Compound  Space group  Functional  Result
La2ScGa  P21/m  DFT-r2SCAN  electrons per atom (filled shells, La 5d) 2.4; band centre from the Fermi level (filled shells, La 5d) -1.29 eV; electrons per atom (filled shells, La 4f) 0.1; band centre from the Fermi level (filled shells, La 4f) -0.81 eV; electrons per atom (filled shells, Sc 3d) 1.6; band centre from the Fermi level (filled shells, Sc 3d) -0.96 eV
Sc2Ta4Al3C3  C2/c  DFT-r2SCAN  electrons per atom (filled shells, C 2p) 3.3; band centre from the Fermi level (filled shells, C 2p) -4.33 eV
Cu₄Ge  #74  DFT-r2SCAN  electrons per atom (filled shells, Cu 3d) 9.8; band centre from the Fermi level (filled shells, Cu 3d) -3.27 eV; electrons per atom (filled shells, Ge 4s) 1.6; band centre from the Fermi level (filled shells, Ge 4s) -9.10 eV; electrons per atom (filled shells, Ge 4p) 3.4; band centre from the Fermi level (filled shells, Ge 4p) -4.22 eV
TlV₂O₁₃I₃  #46  DFT-r2SCAN  electrons per atom (filled shells, I 5p) 2.2; band centre from the valence band top (filled shells, I 5p) -5.18 eV; electrons per atom (filled shells, O 2p) 4.8; band centre from the valence band top (filled shells, O 2p) -2.54 eV
Zn₃Rh₂Y  #63  DFT-r2SCAN  electrons per atom (filled shells, Y 4d) 2.2; band centre from the Fermi level (filled shells, Y 4d) -2.51 eV; electrons per atom (filled shells, Rh 4d) 8.7; band centre from the Fermi level (filled shells, Rh 4d) -2.40 eV; electrons per atom (filled shells, Zn 3d) 10; band centre from the Fermi level (filled shells, Zn 3d) -7.31 eV
CsPbYI6  P312  r2SCAN+rVV10  electrons per atom (filled shells, I 5p) 5.4; band centre from the valence band top (filled shells, I 5p) -1.27 eV
Al₃CuAs₂Se₂  #115  DFT-r2SCAN  electrons per atom (filled shells, Cu 3d) 9.8; band centre from the valence band top (filled shells, Cu 3d) -1.54 eV; electrons per atom (filled shells, Al 3p) 1.7; electrons per atom (filled shells, As 4s) 1.4; band centre from the valence band top (filled shells, As 4s) -11.53 eV; electrons per atom (filled shells, As 4p) 3.9
La2MgAg4Zn3  P-4m2  DFT-r2SCAN  electrons per atom (filled shells, Zn 3d) 10; band centre from the Fermi level (filled shells, Zn 3d) -7.42 eV
Am(SO4)2·4H2O  Fddd  r2SCAN+rVV10  electrons per atom (filled shells, S 3p) 1.2; band centre from the valence band top (filled shells, S 3p) -6.13 eV; electrons per atom (filled shells, O 2p) 4.9; band centre from the valence band top (filled shells, O 2p) -3.21 eV
TiMnMgS₄  #74  DFT-r2SCAN  electrons per atom (filled shells, Mn 3d) 5.2; band centre from the Fermi level (filled shells, Mn 3d) -3.20 eV; electrons per atom (filled shells, Ti 3d) 2.5; band centre from the Fermi level (filled shells, Ti 3d) -3.46 eV; electrons per atom (filled shells, S 3p) 5.0; band centre from the Fermi level (filled shells, S 3p) -3.44 eV
CoNi14Ga  Amm2  DFT-r2SCAN  electrons per atom (filled shells, Ga 4p) 2.8; band centre from the Fermi level (filled shells, Ga 4p) -4.61 eV
Cd₆Si₆O₁₉H₂  #2  DFT-r2SCAN  electrons per atom (filled shells, Cd 4d) 9.9; band centre from the valence band top (filled shells, Cd 4d) -6.05 eV; electrons per atom (filled shells, H 1s) 0.3; band centre from the valence band top (filled shells, H 1s) -5.35 eV; electrons per atom (filled shells, Si 3p) 0.9; band centre from the valence band top (filled shells, Si 3p) -4.66 eV
CrF₃  #227  r2SCAN+U  electrons per atom (filled shells, Cr 3d) 3.8; band centre from the valence band top (filled shells, Cr 3d) -2.18 eV; electrons per atom (filled shells, F 2p) 5.6; band centre from the valence band top (filled shells, F 2p) -3.85 eV
YCe₃Tl₄S₈  #166  r2SCAN+rVV10  electrons per atom (filled shells, Tl 6s) 1.9; band centre from the valence band top (filled shells, Tl 6s) -5.35 eV; electrons per atom (filled shells, Tl 6p) 0.9; electrons per atom (filled shells, Ce 5d) 1.7; electrons per atom (filled shells, Ce 4f) 1.2; band centre from the valence band top (filled shells, Ce 4f) -0.32 eV
IrRh₂Fe₂Y₂B₄  #69  DFT-r2SCAN  electrons per atom (filled shells, Y 4d) 1.9; band centre from the Fermi level (filled shells, Y 4d) -3.06 eV; electrons per atom (filled shells, Fe 3d) 6.9; band centre from the Fermi level (filled shells, Fe 3d) -1.88 eV; electrons per atom (filled shells, Rh 4d) 8.2; band centre from the Fermi level (filled shells, Rh 4d) -3.08 eV
CoLi₂GeO₄  #7  r2SCAN+U  electrons per atom (filled shells, Co 3d) 7.2; band centre from the valence band top (filled shells, Co 3d) -2.37 eV; electrons per atom (filled shells, Ge 4s) 0.5; band centre from the valence band top (filled shells, Ge 4s) -7.42 eV; electrons per atom (filled shells, Ge 4p) 1.0; band centre from the valence band top (filled shells, Ge 4p) -4.65 eV